First-principles data

ZnAu2RhO4 (space group P2/m), compare: mixture by PBE → volume in PBE 12.90 Å³ per atom, formation energy in PBE -0.653 eV per atom